{"compound": "amorphous Ga-Zn mixed oxide with a molar Ga-to-Zn ratio of 2:1", "system": "Ga atom (neighbours O at 1.86, 1.88 and 1.94 Å; H at 1.56 Å; nearest metal Ga at 3.13 Å; 1.56 Å from the defect) at an O vacancy holding one H (charge -1; as H on metal; the missing O was bonded to 3 Ga; nearest metals Ga at 1.5 Å, Ga at 1.7 Å, Ga at 2.1 Å, Zn at 3.6 Å and Ga at 3.6 Å)", "method": "r2SCAN", "remark": "such values missed their lab check; a learned potential made the glass; metals trap two of the electrons", "nuclear quadrupole coupling constant C_Q of ⁷¹Ga [MHz]": 29.0, "quadrupolar asymmetry": 0.87}
{"compound": "amorphous In-Ga oxide (In:Ga = 1:5)", "system": "Ga atom (bonded to 4 O; 2.74 Å from the defect) at an O vacancy holding one H (charge +1; as H on metal; the missing O was bonded to 1 In and 2 Ga; nearest metals Ga at 1.7 Å, In at 2.2 Å, Ga at 2.8 Å, Ga at 3.0 Å and Ga at 3.3 Å)", "method": "HSE06 on r²SCAN geometries", "remark": "such values missed their lab check; a learned potential made the glass; includes a lasting rearrangement of the glass", "nuclear quadrupole coupling constant C_Q of ⁷¹Ga [MHz]": 25.4}